Relaxed structures from a DFT study of Ti on Sn's site in Zn2SnO4 (P4122)

They can include metastable forms and reference structures, such as a clean host or a free molecule. Learned potentials proposed many of the starting structures, and made any amorphous part.

A periodic cell (O64Sn15TiZn32), relaxed in r2SCAN with forces of up to 0.14 eV/Å left:
112
Lattice="6.133 6.133 -8.6148 6.133 -6.133 -8.6148 -6.133 6.133 -8.6148" pbc="T T T"
Zn 4.744 6.136 -23.694
O 6.071 4.571 -23.641
O 4.554 3.207 -21.622
O 4.561 6.073 -21.596
O 7.716 3.208 -21.46
Zn 6.133 4.766 -21.537
Zn 4.571 7.686 -20.46
O 2.934 4.569 -19.466
Sn 7.578 3.068 -19.39
O 6.197 4.565 -19.44
O 6.206 1.565 -19.338
O 9.078 1.582 -19.304
O 2.923 7.715 -19.3
O 2.97 1.582 -19.217
Zn 4.577 4.538 -18.294
O 7.69 0.074 -17.287
Zn 6.101 1.403 -17.259
O 1.607 2.895 -17.298
O 7.713 2.935 -17.322
O 1.564 6.187 -17.283
O 1.579 9.064 -17.313
O 1.655 0.096 -17.227
O 4.478 0.097 -17.245
O 10.715 0.075 -17.179
Ti 3.07 1.349 -17.239
Zn 0.038 1.409 -17.203
Sn 9.202 1.442 -17.233
O 4.521 2.894 -17.169
O 4.566 6.187 -17.181
Sn 3.065 7.56 -17.232
Zn 1.55 4.538 -16.173
Zn 7.683 4.576 -16.155
Zn 1.561 10.699 -16.141
O 3.167 1.576 -15.25
O 6.038 1.555 -15.161
O 9.323 1.581 -15.162
O 3.209 7.716 -15.164
Zn 4.722 0.008 -15.084
O -0.072 1.568 -15.125
Sn -1.447 3.07 -15.074
Sn 4.659 3.064 -15.124
Zn -1.379 6.136 -15.076
Zn 4.758 6.131 -15.079
O -0.059 7.7 -15.13
Sn -1.435 9.198 -15.075
O 3.219 -1.564 -14.997
O 6.064 -1.552 -15.037
O 9.335 -1.578 -14.992
O -0.067 4.567 -15.021
O 3.194 4.566 -15
O 6.058 4.553 -15.035
Zn 1.57 1.562 -14.025
Zn 7.659 1.562 -14.017
Zn 1.562 7.687 -14.003
O 4.564 -2.925 -13.011
O 4.565 -0.057 -12.98
O -1.584 3.208 -13.003
O 4.542 3.192 -13.038
O -1.575 6.079 -12.968
O 4.572 6.073 -12.974
Sn 3.07 -1.435 -12.923
Zn 6.135 -1.382 -12.919
Sn 9.194 -1.436 -12.92
O 1.574 -0.054 -12.881
O 7.694 -0.057 -12.878
Sn 3.071 4.697 -12.932
Zn 6.129 4.744 -12.933
Zn -0.001 4.766 -12.924
O 1.571 6.073 -12.87
O 7.72 -2.94 -12.814
O 1.579 3.206 -12.842
O 7.701 3.207 -12.84
Zn 4.571 1.563 -11.852
Zn -1.565 7.695 -11.827
O 2.933 -1.571 -10.856
O -3.22 4.566 -10.852
O 2.931 4.554 -10.859
O 6.204 -1.58 -10.817
Zn 1.378 0.001 -10.773
Zn 7.505 -0.002 -10.771
Sn 1.434 3.065 -10.773
Sn 7.56 3.064 -10.769
O 0.06 4.57 -10.822
O 6.199 4.576 -10.813
Zn 1.391 6.134 -10.771
O 6.227 -4.579 -10.695
Sn 7.604 -3.068 -10.728
O 0.059 1.566 -10.718
O 2.927 1.578 -10.687
O 6.188 1.566 -10.716
Zn 4.581 -1.557 -9.694
Zn -1.562 4.563 -9.708
Zn 4.574 4.583 -9.689
O 1.568 0.062 -8.67
O 1.575 2.931 -8.704
O 4.562 0.062 -8.563
Zn -0.001 1.369 -8.619
Sn 3.065 1.441 -8.616
Zn 6.133 1.369 -8.614
O 4.553 -3.196 -8.527
O -1.58 2.93 -8.536
O 4.557 2.931 -8.531
Zn 1.556 4.584 -7.545
O -0.057 1.567 -6.518
O 3.205 1.579 -6.546
Sn -1.429 3.067 -6.466
O 3.198 -1.571 -6.377
Zn 1.56 1.562 -5.382
Sn 3.062 -1.434 -4.311
O 1.564 -0.058 -4.254
Zn -1.527 1.56 -3.223
Zn 1.401 0.002 -2.147

A periodic cell (O64Sn15TiZn32, charge +2), relaxed in r2SCAN with forces of up to 0.17 eV/Å left:
112
Lattice="6.133 6.133 -8.6148 6.133 -6.133 -8.6148 -6.133 6.133 -8.6148" pbc="T T T"
Zn 4.776 6.132 -23.718
O 4.559 3.208 -21.623
O 4.579 6.078 -21.621
Zn 6.142 4.763 -21.545
O 7.712 3.196 -21.446
Zn 4.571 7.677 -20.467
O 2.927 4.554 -19.484
Sn 7.573 3.062 -19.391
O 6.204 4.566 -19.448
O 9.063 1.572 -19.292
O 2.924 7.707 -19.305
O 2.949 1.629 -19.208
O 6.161 1.568 -19.244
Zn 4.589 4.632 -18.362
O 7.649 0.092 -17.259
O 1.568 2.901 -17.297
O 7.726 2.948 -17.313
O 1.565 6.173 -17.294
O 1.584 9.037 -17.323
O 10.747 0.091 -17.204
Sn 9.198 1.423 -17.231
Zn 6.222 1.547 -17.181
Ti 3.065 1.744 -17.231
O 4.562 2.901 -17.164
O 4.564 6.173 -17.168
Sn 3.064 7.545 -17.231
Zn 1.541 4.633 -16.099
Zn 1.608 10.525 -16.038
O 3.181 1.629 -15.254
O 5.999 1.525 -15.178
O -0.03 1.568 -15.217
O 9.334 1.572 -15.17
O 3.206 7.708 -15.157
O 6.015 -1.509 -15.079
Sn -1.441 3.062 -15.07
Zn 4.761 6.14 -15.066
Zn -1.38 6.15 -15.073
O -0.049 7.707 -15.132
Sn -1.433 9.203 -15.082
O 9.349 -1.563 -15.017
Zn 4.638 0.012 -15.03
Sn 4.689 3.082 -15.028
O -0.073 4.568 -15.013
O 3.203 4.555 -14.98
O 6.07 4.558 -15.028
O -0.039 10.703 -15.047
O 3.226 -1.594 -14.935
Zn 1.552 1.557 -14.004
Zn 7.677 1.557 -14.017
Zn 1.561 7.678 -13.994
O 4.593 -2.929 -12.984
Sn 9.208 -1.422 -12.954
O 4.554 -0.047 -12.964
O -1.583 3.194 -13.015
O 4.55 3.213 -12.982
O -1.583 6.069 -12.964
O 4.567 6.076 -12.96
O 7.714 -2.919 -12.862
Sn 3.08 -1.454 -12.877
Zn 6.133 -1.352 -12.949
O 1.582 -0.063 -12.883
O 7.697 -0.057 -12.888
O 7.67 3.203 -12.863
Sn 3.056 4.71 -12.897
Zn -0.011 4.761 -12.916
Zn 6.13 4.78 -12.9
O 1.572 3.209 -12.837
O 1.552 6.078 -12.842
Zn 4.557 1.562 -11.821
Zn -1.554 7.688 -11.841
O -3.23 4.539 -10.914
Sn 7.571 -3.052 -10.816
O 2.922 -1.577 -10.831
O 6.191 -1.575 -10.821
Zn 1.377 0.017 -10.773
Zn 7.501 0.005 -10.781
Sn 1.428 3.068 -10.765
Sn 7.551 3.056 -10.784
O 0.036 4.57 -10.8
O 2.913 4.569 -10.832
O 6.246 4.622 -10.769
O 6.262 -4.61 -10.669
O 0.046 1.573 -10.714
O 2.917 1.581 -10.684
O 6.183 1.563 -10.716
Zn 1.354 6.132 -10.745
Zn -1.613 4.391 -9.811
Zn 4.569 -1.525 -9.686
Zn 4.584 4.572 -9.695
Zn 6.042 -4.586 -8.665
O 1.565 0.073 -8.674
O 1.569 2.936 -8.697
O 4.565 0.073 -8.557
Zn 0 1.372 -8.614
Zn 6.131 1.372 -8.616
Sn 3.065 1.45 -8.616
O -3.822 5.99 -8.583
O -2.317 5.99 -8.649
O 4.537 -3.185 -8.535
O -1.587 2.903 -8.524
O 4.561 2.935 -8.535
Zn 1.562 -1.525 -7.546
Zn 1.545 4.573 -7.538
O -0.052 1.564 -6.515
O 3.213 1.581 -6.547
O 3.208 -1.578 -6.402
Sn -1.421 3.056 -6.447
Zn 1.573 1.563 -5.409
Sn 3.051 -1.454 -4.357
O 1.577 -0.047 -4.268
Zn -1.548 1.557 -3.218
Zn 1.491 0.011 -2.202

A periodic cell (O64Sn15TiZn32, charge +1, atomic moments summing to 0.9 μB), relaxed in r2SCAN with forces of up to 0.18 eV/Å left:
112
Lattice="6.133 6.133 -8.6148 6.133 -6.133 -8.6148 -6.133 6.133 -8.6148" pbc="T T T"
Zn 4.733 6.133 -23.687
O 6.071 4.575 -23.638
O 4.555 3.206 -21.617
O 4.562 6.08 -21.599
O 7.714 3.209 -21.459
Zn 6.133 4.764 -21.538
Zn 4.571 7.689 -20.456
O 2.939 4.566 -19.465
Sn 7.582 3.075 -19.392
O 6.199 4.569 -19.444
O 6.204 1.561 -19.32
O 9.075 1.581 -19.303
O 2.922 7.708 -19.299
O 2.966 1.576 -19.212
Zn 4.587 4.544 -18.296
O 7.679 0.087 -17.287
Zn 6.097 1.422 -17.254
O 1.605 2.887 -17.292
O 7.707 2.941 -17.324
O 1.561 6.185 -17.288
O 1.577 9.06 -17.313
O 1.645 0.088 -17.227
O 4.487 0.088 -17.241
O 10.721 0.088 -17.178
Ti 3.068 1.313 -17.236
Zn 0.038 1.424 -17.211
Sn 9.198 1.458 -17.235
O 4.523 2.887 -17.174
O 4.57 6.184 -17.177
Sn 3.067 7.56 -17.23
Zn 1.542 4.544 -16.17
Zn 1.56 10.689 -16.137
O 3.168 1.573 -15.253
O 6.043 1.549 -15.175
O 9.325 1.582 -15.165
O 3.209 7.709 -15.162
Zn 4.724 0.001 -15.078
O -0.071 1.563 -15.145
Sn -1.45 3.079 -15.069
Sn 4.654 3.061 -15.119
Zn -1.389 6.137 -15.074
Zn 4.753 6.129 -15.078
O -0.059 7.698 -15.136
Sn -1.436 9.202 -15.07
O 3.22 -1.567 -14.997
O 6.066 -1.556 -15.033
O 9.334 -1.566 -15
O 6.053 4.548 -15.037
O -0.067 4.57 -15.018
O 3.191 4.565 -15.002
Zn 1.57 1.56 -14.028
Zn 7.664 1.559 -14.015
Zn 1.561 7.691 -14.006
O 4.566 -2.929 -13.009
O 4.571 -0.057 -12.982
O -1.582 3.207 -13.002
O 4.541 3.19 -13.037
O -1.574 6.082 -12.969
O 4.574 6.071 -12.978
Sn 3.072 -1.434 -12.924
Zn 6.134 -1.396 -12.916
Sn 9.199 -1.437 -12.925
O 1.573 -0.051 -12.88
O 7.691 -0.061 -12.874
Sn 3.066 4.696 -12.927
Zn 6.131 4.734 -12.935
Zn -0.002 4.763 -12.924
O 1.569 6.08 -12.866
O 7.723 -2.942 -12.814
O 1.577 3.205 -12.847
O 7.699 3.203 -12.842
Zn 4.572 1.558 -11.848
Zn -1.568 7.694 -11.823
O 2.936 -1.565 -10.857
O -3.22 4.565 -10.854
O 2.931 4.566 -10.852
O 6.209 -1.585 -10.813
Zn 1.388 0.004 -10.775
Zn 7.51 -0.005 -10.772
Sn 1.436 3.067 -10.779
Sn 7.561 3.063 -10.77
O 0.063 4.574 -10.825
O 6.197 4.576 -10.817
Zn 1.401 6.132 -10.777
O 6.222 -4.585 -10.678
Sn 7.61 -3.071 -10.733
O 0.059 1.564 -10.712
O 2.928 1.582 -10.687
O 6.187 1.56 -10.71
Zn 4.583 -1.55 -9.692
Zn -1.56 4.555 -9.713
Zn 4.58 4.585 -9.685
O 1.565 0.068 -8.676
O 1.573 2.936 -8.707
O 4.565 0.067 -8.559
Zn -0.002 1.379 -8.62
Sn 3.066 1.446 -8.617
Zn 6.133 1.379 -8.613
O 4.558 -3.193 -8.524
O -1.577 2.927 -8.538
O 4.559 2.935 -8.527
Zn 1.547 -1.547 -7.543
Zn 1.55 4.586 -7.549
O -0.055 1.561 -6.523
O 3.205 1.583 -6.548
Sn -1.431 3.062 -6.467
O 3.195 -1.565 -6.379
Zn 1.562 1.558 -5.387
Sn 3.061 -1.435 -4.312
O 1.561 -0.058 -4.253
Zn -1.532 1.559 -3.224
Zn 1.405 -0.002 -2.155

A periodic cell (O64Sn15TiZn32, charge +2), relaxed in r2SCAN with forces of up to 0.19 eV/Å left:
112
Lattice="6.133 6.133 -8.6148 6.133 -6.133 -8.6148 -6.133 6.133 -8.6148" pbc="T T T"
Zn 4.756 6.125 -23.688
O 6.061 4.559 -23.628
O 4.538 3.206 -21.615
O 4.569 6.081 -21.615
Zn 6.13 4.749 -21.535
O 7.705 3.2 -21.43
O 2.935 4.619 -19.54
Sn 1.559 3.064 -19.401
Sn 7.567 3.058 -19.365
O 6.195 4.565 -19.43
O 6.155 1.577 -19.252
O 9.067 1.565 -19.293
O 2.928 7.732 -19.309
O 2.943 1.522 -19.195
Zn 4.557 4.795 -18.444
O 4.53 0.066 -17.262
O 7.682 2.888 -17.302
O 1.579 6.242 -17.292
O 1.572 9.091 -17.326
O 10.675 0.011 -17.174
O 1.601 0.065 -17.205
Ti 3.066 1.141 -17.232
Zn 6.193 1.249 -17.227
Sn 9.199 1.416 -17.231
O 2.305 3.175 -17.22
O 3.821 3.176 -17.241
O 4.551 6.241 -17.17
Sn 3.066 7.629 -17.231
Zn 7.668 4.557 -16.167
Zn 1.549 10.63 -16.086
Zn 1.573 4.796 -16.017
O 3.19 1.521 -15.269
O -0.023 1.579 -15.209
O 5.98 1.597 -15.248
O 9.331 1.565 -15.168
O 3.202 7.733 -15.152
Sn -1.437 3.059 -15.096
Sn 4.572 3.065 -15.061
O 5.987 4.513 -15.111
Zn -1.393 6.135 -15.078
Zn 4.749 6.153 -15.06
O -0.051 7.688 -15.125
Sn -1.438 9.174 -15.071
O 3.219 -1.558 -14.976
O 6.068 -1.547 -15.027
Zn 4.742 -0.005 -15.002
O -0.065 4.567 -15.03
O 3.195 4.618 -14.922
Zn 1.555 1.552 -14.003
Zn 7.657 1.572 -14.036
Zn 1.557 7.696 -13.987
O 4.581 -2.925 -12.982
Sn 9.183 -1.409 -12.986
O -1.576 3.2 -13.031
O 4.534 3.184 -13.011
Zn 6.128 4.722 -12.961
O -1.575 6.068 -12.971
Sn 3.067 -1.45 -12.895
Zn 6.134 -1.411 -12.887
O 1.573 -0.065 -12.876
O 4.576 -0.075 -12.942
O 7.664 -0.054 -12.915
O 7.682 3.209 -12.865
Zn 0 4.748 -12.926
Sn 3.08 4.724 -12.861
O 4.599 6.079 -12.934
O 7.729 -2.948 -12.836
O 1.593 3.205 -12.846
O 1.562 6.081 -12.847
Zn -1.56 1.563 -11.86
Zn 4.568 1.551 -11.822
Zn -1.556 7.684 -11.844
O -3.222 4.574 -10.873
O 2.933 -1.593 -10.83
Zn 1.39 0.001 -10.768
Zn 7.514 0.019 -10.788
Sn 1.436 3.04 -10.775
Sn 7.557 3.07 -10.784
O 2.923 4.538 -10.826
O 0.07 4.558 -10.834
O 6.195 4.585 -10.821
Zn 1.375 6.124 -10.774
O 6.275 -1.621 -10.737
O 0.049 1.554 -10.722
O 2.925 1.556 -10.685
O 6.196 1.565 -10.72
O 6.283 -4.535 -10.599
Zn -1.552 4.495 -9.765
Zn 4.594 -1.575 -9.681
Zn 4.573 4.522 -9.687
O 1.558 0.043 -8.667
O 1.569 2.898 -8.706
O 1.59 6.143 -8.673
Zn 6.073 -4.882 -8.619
O 4.572 0.043 -8.565
Zn 0.011 1.382 -8.611
Sn 3.065 1.412 -8.615
Zn 6.119 1.383 -8.621
O 4.583 -3.244 -8.544
O 4.561 2.898 -8.526
O -1.574 2.958 -8.521
Zn 1.558 4.521 -7.545
O -0.064 1.566 -6.512
O 3.206 1.557 -6.546
O 3.196 -1.594 -6.402
Sn -1.426 3.071 -6.448
O 3.208 4.539 -6.406
Zn 1.563 1.552 -5.409
Sn 3.063 -1.449 -4.338
O 1.554 -0.074 -4.29
Zn -1.525 1.571 -3.196
Zn 1.387 -0.007 -2.227

A periodic cell (O160Sn39TiZn80), relaxed in r2SCAN:
280
Lattice="6.133 12.266 -8.6148 6.133 12.266 8.6148 12.266 -6.133 -8.6148" pbc="T T T"
Zn 17.021 6.133 -15.077
O 18.333 7.701 -15.121
O 16.824 3.206 -13.007
O 16.832 6.073 -12.975
O 16.818 9.34 -13.004
Sn 15.332 4.698 -12.924
O 13.832 6.072 -12.87
Zn 18.398 10.892 -12.924
O 13.841 9.336 -12.839
O 19.976 9.333 -12.844
Zn 16.844 7.693 -11.849
O 15.192 4.554 -10.853
Zn 13.642 -0.004 -10.766
Sn 13.699 3.063 -10.77
O 12.326 4.565 -10.824
Zn 13.644 6.13 -10.769
Sn 13.698 9.197 -10.768
Sn 19.831 9.194 -10.772
O 12.323 10.698 -10.819
O 15.19 10.688 -10.85
O 18.458 10.697 -10.824
Zn 19.776 12.263 -10.769
Sn 13.741 -3.068 -10.72
O 12.325 1.564 -10.715
O 15.196 1.577 -10.685
O 12.325 7.697 -10.713
O 15.195 7.711 -10.686
O 18.457 7.695 -10.715
O 18.459 13.831 -10.715
O 21.328 13.841 -10.685
Zn 10.703 4.577 -9.701
Zn 16.84 4.574 -9.696
Zn 10.703 10.701 -9.707
Zn 16.839 10.709 -9.696
O 13.832 0.052 -8.666
O 13.846 2.923 -8.698
O 13.835 6.19 -8.669
O 7.714 9.064 -8.697
O 13.844 9.058 -8.697
O 13.807 12.334 -8.667
O 19.962 12.322 -8.667
O 19.975 15.191 -8.698
Zn 12.31 -4.726 -8.583
O 10.701 0.059 -8.562
Zn 12.27 1.372 -8.614
Sn 15.336 1.425 -8.616
O 10.7 6.192 -8.563
O 16.835 6.189 -8.56
Zn 12.268 7.505 -8.615
Zn 18.401 7.507 -8.613
Sn 9.2 7.564 -8.618
Sn 15.336 7.564 -8.616
O 16.822 12.322 -8.557
O 7.793 12.358 -8.608
O 10.607 12.358 -8.62
Zn 18.393 13.64 -8.617
Zn 12.226 13.667 -8.638
Sn 15.319 13.696 -8.612
Sn 21.464 13.696 -8.614
O 10.688 2.93 -8.535
O 10.684 9.067 -8.535
O 16.823 9.061 -8.53
O 16.815 15.191 -8.53
Zn 13.818 -1.59 -7.557
Zn 7.685 4.57 -7.541
Zn 13.824 4.57 -7.542
Zn 7.694 10.696 -7.528
Zn 13.818 10.711 -7.543
Zn 19.954 10.702 -7.539
Zn 19.954 16.837 -7.542
O 9.301 13.84 -6.63
O 9.34 -4.556 -6.546
Sn 10.828 -3.064 -6.46
Zn 10.89 0.001 -6.462
O 9.34 1.579 -6.547
O 12.207 1.568 -6.515
O 15.475 1.578 -6.545
Sn 10.833 3.069 -6.465
Zn 10.89 6.133 -6.462
Zn 17.025 6.133 -6.459
O 6.072 7.697 -6.516
O 9.34 7.716 -6.547
O 12.209 7.702 -6.517
O 15.475 7.707 -6.544
O 18.344 7.698 -6.51
Sn 4.701 9.199 -6.462
Sn 10.836 9.202 -6.465
Sn 16.967 9.197 -6.459
Zn 10.85 12.274 -6.465
Zn 17.023 12.262 -6.457
O 12.17 13.82 -6.536
O 15.461 13.843 -6.542
O 18.334 13.831 -6.515
O 21.604 13.842 -6.544
Sn 10.791 15.33 -6.504
Sn 16.96 15.332 -6.461
Zn 17.021 18.396 -6.462
O 9.333 -1.577 -6.376
O 12.205 -1.566 -6.407
O 9.337 4.556 -6.38
O 12.208 4.568 -6.408
O 15.474 4.555 -6.376
O 6.076 10.7 -6.41
O 9.345 10.697 -6.378
O 12.192 10.717 -6.423
O 15.468 10.684 -6.378
O 18.342 10.694 -6.399
O 12.191 16.817 -6.419
O 15.466 16.82 -6.381
O 18.338 16.831 -6.409
O 21.606 16.821 -6.381
Zn 7.694 1.555 -5.391
Zn 13.828 1.554 -5.391
Zn 7.692 7.685 -5.39
Zn 13.83 7.687 -5.389
Zn 7.704 13.821 -5.405
Zn 13.797 13.82 -5.401
Zn 19.956 13.816 -5.388
Zn 19.961 19.953 -5.39
O 10.697 -0.058 -4.36
O 4.554 3.199 -4.383
O 10.691 3.208 -4.392
O 16.827 3.207 -4.388
O 4.566 6.07 -4.361
O 10.702 6.076 -4.363
O 16.84 6.076 -4.353
O 10.69 9.341 -4.394
O 16.824 9.333 -4.385
O 10.693 12.21 -4.366
O 16.838 12.199 -4.357
O 10.673 15.455 -4.419
O 16.819 15.471 -4.391
O 10.701 18.333 -4.361
O 16.83 18.339 -4.361
Zn 6.131 -1.371 -4.306
Sn 9.195 -1.431 -4.306
O 7.697 -0.057 -4.253
O 13.832 -0.059 -4.253
Sn 9.201 4.702 -4.31
Sn 15.337 4.702 -4.305
Zn 6.132 4.755 -4.302
Zn 12.269 4.758 -4.307
O 7.699 6.074 -4.253
O 13.836 6.074 -4.253
Sn 9.198 10.832 -4.304
Sn 15.331 10.833 -4.307
Zn 6.134 10.893 -4.307
Zn 12.265 10.896 -4.314
Zn 18.406 10.87 -4.294
O 7.702 12.209 -4.261
O 13.829 12.208 -4.26
O 19.964 12.201 -4.251
Sn 9.198 16.962 -4.315
Zn 12.259 17.003 -4.321
Sn 15.328 16.964 -4.313
Zn 18.397 17.021 -4.309
O 13.824 18.334 -4.258
O 7.714 3.203 -4.225
O 13.849 3.204 -4.224
O 7.712 9.336 -4.227
O 13.842 9.338 -4.229
O 19.991 9.32 -4.19
O 13.837 15.465 -4.231
O 19.977 15.467 -4.226
Zn 4.562 1.556 -3.203
Zn 10.71 1.561 -3.233
Zn 4.576 7.689 -3.232
Zn 10.715 7.694 -3.234
Zn 16.877 7.689 -3.213
Zn 10.708 13.829 -3.239
Zn 16.843 13.823 -3.235
Zn 10.708 19.954 -3.236
Zn 16.844 19.957 -3.234
Zn 7.511 -0.002 -2.152
Sn 7.57 3.063 -2.155
Sn 13.702 3.064 -2.155
O 2.94 4.565 -2.227
O 6.193 4.561 -2.203
O 9.062 4.554 -2.24
O 12.33 4.566 -2.207
O 15.199 4.555 -2.234
Zn 7.508 6.128 -2.152
Zn 13.65 6.132 -2.153
Sn 7.567 9.196 -2.155
Sn 13.703 9.199 -2.158
O 6.195 10.698 -2.209
O 9.06 10.686 -2.236
O 12.326 10.698 -2.211
O 15.194 10.689 -2.238
O 18.472 10.684 -2.195
Zn 7.511 12.265 -2.155
Zn 13.642 12.264 -2.156
Sn 13.696 15.327 -2.158
O 9.059 16.816 -2.243
O 12.32 16.825 -2.214
O 15.188 16.819 -2.242
Zn 13.635 18.394 -2.158
Sn 13.697 21.464 -2.153
O 6.197 1.562 -2.102
O 9.062 1.575 -2.069
O 6.193 7.696 -2.1
O 9.066 7.71 -2.073
O 12.332 7.696 -2.1
O 15.209 7.713 -2.073
O 18.499 7.685 -2.074
O 9.061 13.841 -2.072
O 12.322 13.828 -2.103
O 15.193 13.843 -2.073
O 12.323 19.965 -2.098
O 15.194 19.98 -2.072
O 2.968 1.577 -1.976
Zn 4.578 4.538 -1.053
Zn 10.707 4.573 -1.081
Zn 16.847 4.583 -1.074
Zn 10.709 10.71 -1.081
Zn 16.844 10.712 -1.082
Zn 10.703 16.84 -1.083
O 1.614 2.891 -0.06
O 7.707 2.931 -0.085
O 7.703 6.191 -0.053
O 13.849 6.191 -0.056
O 7.712 9.056 -0.084
O 13.849 9.056 -0.087
O 7.7 12.322 -0.055
O 13.832 12.324 -0.055
O 7.71 15.19 -0.085
O 13.841 15.191 -0.086
O 13.831 18.456 -0.056
Ti 3.068 1.343 0.001
Zn 6.133 7.503 0.001
Zn 12.277 7.504 0.002
Sn 9.205 7.564 -0.003
Sn 15.351 7.567 -0.004
Zn 12.265 13.641 0
Sn 9.201 13.697 -0.001
Sn 15.334 13.698 -0.003
Zn 12.264 19.772 0.001
O 4.516 2.889 0.067
O 4.571 6.183 0.054
O 10.706 6.19 0.052
O 16.863 6.204 0.053
O 4.557 9.059 0.082
O 10.693 9.06 0.082
O 16.826 9.07 0.085
O 10.701 12.322 0.054
O 10.687 15.194 0.085
O 10.698 18.453 0.054
O 10.688 21.327 0.082
Zn 7.681 4.571 1.074
Zn 7.688 10.703 1.071
Zn 13.821 10.703 1.07
O 6.075 7.697 2.101
O 9.342 7.71 2.068
O 12.207 7.698 2.1
O 9.339 13.84 2.071
O 12.207 13.829 2.099
O 3.192 4.564 2.231
Zn 4.756 6.131 2.153
Sn 4.704 9.2 2.154
Sn 10.835 9.2 2.152
O 6.077 10.7 2.211
O 9.338 10.686 2.235
O 12.207 10.701 2.209
Zn 10.888 12.266 2.156
Sn 10.832 15.328 2.159
O 9.334 16.812 2.246
O 12.204 16.83 2.211
Zn 10.884 18.395 2.156
Zn 7.695 7.685 3.224
Zn 7.695 13.828 3.237
O 10.689 9.338 4.224
Sn 9.2 10.831 4.302
Zn 6.136 10.893 4.315
O 10.695 12.21 4.264
Sn 9.198 16.96 4.318
O 7.711 9.337 4.391
O 7.706 12.21 4.369
O 6.21 10.714 6.424
O 9.053 10.695 6.378
Zn 7.549 12.271 6.47
